Computed values

Within HSE06@PBE, the (001) surface of YNbO4 [P2/c] (7.9 Å film) is found to have an electron affinity (EA) of 2.79 eV.

Within PET-OMat-S (machine-learned potential), the β-FeB(001) surface [Pnma] (7.9 Å slab) is found to have a specific surface energy of 2.84 J m⁻².

Within LDA, breithauptite (NiSb) [P6_3/mmc] is found to have a theoretical bandgap energy of 0.00 eV.

Within GGA-PBEsol, the CoCu(001) surface [P2/m] (12.1 Å slab) is found to have a specific surface energy of 2.05 J m⁻².

Ta substituting for Zr (site 1 of 2) in HfZr3O8 [I-42m] (1 in 12) was studied in GGA-PBEsol (remark: doubtful: the moment doesn't fit the electron count, so bands are partly filled on this k-mesh), where its total magnetic moment per cell equals 0.777 μ_B and its largest on-site spin moment equals 0.260 μ_B.

ordered In0.5Ga0.5ScO3 [R3] was studied in GGA-PBE, where its cell volume per atom equals 11.8 Å³/atom.

The point defect Vac(Cr)[0] in La2CrAlO6 [R-3] (relative to the pure elements, supercell of 40 atoms) was studied in WC (remark: doubtful: it includes the strain energy of another functional's geometry), where its E_form equals 5.73 eV.

Within MACE-MPA-0 (machine-learned potential), the Li3As(111) surface [Pm-3m] (4.5 Å slab) is found to have a specific surface energy of 0.47 J m⁻².